Crystal; Case; Functional; Result
transition state of the gas-phase ligand exchange Ta((CH3)3CN)(N(CH3)2)3 + SiH2I2 → Ta((CH3)3CN)(N(CH3)2)2I + SiH2IN(CH3)2; reaction step 2 of 2 on the singlet potential energy surface; ωB97X-D3(BJ); "length of the Ta–N bond that is cleaved in the reaction 2.32 angstrom; Mayer bond index of the Ta-N bond that the reaction cleaves 0.37; length of the Si–I bond that is cleaved in the reaction 2.69 angstrom; Mayer bond index of the Si-I bond that the reaction cleaves 0.65; Ta–I distance (bond formed in the reaction) 2.87 angstrom; Mayer bond order of the Ta–I bond formed in the reaction 0.56"
reactant complex of the gas-phase protolysis Ta((CH3)3CN)(N(CH3)2)3 + CH3CH(CH3)OH → Ta(CH3CH(CH3)O)((CH3)3CN)(N(CH3)2)2 + HN(CH3)2; spin multiplicity 1; ωB97X-D3(BJ); "length of the Ta–N bond that is cleaved in the reaction 2.02 angstrom; Mayer bond index of the Ta-N bond that the reaction cleaves 0.99; length of the H–O bond that is cleaved in the reaction 0.97 angstrom; Mayer bond index of the H-O bond that the reaction cleaves 0.94; Ta–O distance (bond formed in the reaction) 3.93 angstrom; Mayer bond order of the Ta–O bond formed in the reaction 0.00"
transition state of the gas-phase ligand exchange Ta(N(CH3)2)5 + SiH2Cl2 → Ta(N(CH3)2)4Cl + SiH2ClN(CH3)2; reaction step 2 of 2 on the singlet potential energy surface; ωB97X-D3(BJ); "length of the Ta–N bond that is cleaved in the reaction 2.36 angstrom; Mayer bond index of the Ta-N bond that the reaction cleaves 0.35; length of the Si–Cl bond that is cleaved in the reaction 2.32 angstrom; Mayer bond index of the Si-Cl bond that the reaction cleaves 0.65; Ta–Cl distance (bond formed in the reaction) 2.58 angstrom; Mayer bond order of the Ta–Cl bond formed in the reaction 0.56"